DFT results

Compound, Symmetry, Case, Method, Remark, Result
Ba3N, "P63/mcm, hexagonal", -, PBE, -, DOS near EF (about ±0.4 eV) 0.867 states/eV per atom
ordered PtS0.5Se1.5, "P3m1, trigonal", "neutral Se monovacancy (VSe) (site 1 of 3), periodic cell with 24 atoms", LDA, -, DOS near EF (about ±0.4 eV) 0.309 states/eV per atom
TiSe, "Pnma, orthorhombic", "substitutional Sn impurity at the Ti site (SnTi), 25% Sn-doped", PBE, -, DOS near EF (about ±0.4 eV) 0.674 states/eV per atom
TaS2, "R-3m, rhombohedral", -, r2SCAN+rVV10, -, DOS near EF (about ±0.4 eV) 0.441 states/eV per atom
ZrCl3, "P63/mcm, hexagonal", "substitutional S impurity at the Cl site (SCl), substituted fraction x = 1/18", r2SCAN, doubtful, DOS near EF (about ±0.4 eV) 0.099 states/eV per atom
NbWSe4, P-6m2, "Cl substituting for Se (next to 3 W), 25% Cl", optB88-vdW, -, DOS near EF (about ±0.4 eV) 0.769 states/eV per atom
Si5C, I-4m2, "B substituting for C, 1 in 5", PBE, doubtful, DOS near EF (about ±0.4 eV) 0.140 states/eV per atom
L10 MnGa, "P4/mmm, tetragonal", "neutral Mn monovacancy (VMn), periodic cell with 32 atoms", vdW-DF-C09, -, DOS near EF (about ±0.4 eV) 0.557 states/eV per atom; spin polarization P close to the Fermi level -25.64 %; M_tot per cell 35.76 μB; max. atomic spin moment ms 2.579 μB
Ba4ZrSn3P4Cl4, -, sheet, PBEsol, -, DOS near EF (about ±0.4 eV) 0.334 states/eV per atom
Cu2Al3, "P-3m1, trigonal", "neutral C interstitial (C_i), periodic cell with 30 atoms", RPBE, -, DOS near EF (about ±0.4 eV) 0.288 states/eV per atom
TaMoN2, "P3, trigonal", "neutral Ta monovacancy (VTa) (3-fold site), periodic cell with 36 atoms", PBEsol, -, DOS near EF (about ±0.4 eV) 0.412 states/eV per atom
Hf8N5, "P-4m2, tetragonal", "substitutional P impurity at the N site (PN) (site 3 of 4), substituted fraction x = 1/10", rev-vdW-DF2, -, DOS near EF (about ±0.4 eV) 0.464 states/eV per atom
Co3NiSi8, "Cmmm, orthorhombic", "substitutional Ru impurity at the Co site (RuCo) (site 2 of 2), substituted fraction x = 1/6", AM05, -, DOS near EF (about ±0.4 eV) 0.285 states/eV per atom
TiTaCo3Al3, "P-4m2, tetragonal", "neutral Ti-on-Ta antisite (TiTa), periodic cell with 32 atoms", PBEsol, -, DOS near EF (about ±0.4 eV) 1.025 states/eV per atom; spin polarization P close to the Fermi level -0.27 %; max. atomic spin moment ms 0.126 μB
MgSnSe2, P4/mmm, -, LDA, -, DOS near EF (about ±0.4 eV) 0.096 states/eV per atom
TaNb3N4, P-6m2, -, PW91, -, DOS near EF (about ±0.4 eV) 0.200 states/eV per atom
TiNbSi4, "Amm2, orthorhombic", "neutral Nb-on-Ti antisite (NbTi), periodic cell with 30 atoms", r2SCAN+SOC, -, DOS near EF (about ±0.4 eV) 0.385 states/eV per atom
FeNiP, P-62m, "As substituting for P (next to 3 Fe and 6 Ni), 11.1% As", PBE, -, DOS near EF (about ±0.4 eV) 0.628 states/eV per atom; spin polarization P close to the Fermi level -49.84 %; M_tot per cell 11.02 μB; max. atomic spin moment ms 1.364 μB
Ge, "I41/amd, tetragonal", "neutral vacancy (VGe), biaxial ε∥ = +1% on (001), 32 atoms/cell", PBEsol, -, DOS near EF (about ±0.4 eV) 0.232 states/eV per atom
HfZr4C2N3, Cm, "B substituting for C (next to 2 Hf and 4 Zr), 1 in 6", PBEsol, -, DOS near EF (about ±0.4 eV) 0.252 states/eV per atom
ScTaCo2, "P4/mmm, tetragonal", -, PBE, -, DOS near EF (about ±0.4 eV) 0.817 states/eV per atom; spin polarization P close to the Fermi level 22.86 %; max. atomic spin moment ms 1.035 μB
CaSb2, "P21/m, monoclinic", "substitutional Ge impurity at the Sb site (GeSb) (6-fold site), substituted fraction x = 1/16", r2SCAN, -, DOS near EF (about ±0.4 eV) 0.209 states/eV per atom
LaNiC2, Amm2, "B substituting for C, 1 in 16", PBE, -, DOS near EF (about ±0.4 eV) 0.425 states/eV per atom
NbTi3Si2Ge2, Pmmm, -, WC, -, DOS near EF (about ±0.4 eV) 0.616 states/eV per atom